Simulation summary

According to AM05, InNb₆Sn [Pm-3, #200] has a density of states N(E) averaged over approximately E_F ± 0.4 eV of 1.279 states/eV per atom.
At the PBEsol level, PdRh₃ [Pm-3m, #221] shows a density of states N(E) averaged over approximately E_F ± 0.4 eV of 1.659 states/eV per atom, a polycrystalline shear modulus in the Voigt-Reuss-Hill approximation of 129.0 GPa, an isotropic Young's modulus in the Voigt–Reuss–Hill (VRH) scheme of 334.2 GPa, a largest normal-mode wavenumber at the simulation cell's Brillouin-zone center of 238.5 cm^-1, a ΔE_mix vs. Fm-3m Pd and Fm-3m Rh of 95.61 meV atom⁻¹ and a Poisson's ratio (Voigt–Reuss–Hill average) of 0.295.
According to LDA, rock-salt CdO (remark: doubtful) has a density of states N(E) averaged over approximately E_F ± 0.4 eV of 0.046 states/eV per atom.
At the LDA level, LuRu [Pm-3m, #221] shows a density of states N(E) averaged over approximately E_F ± 0.4 eV of 0.942 states/eV per atom.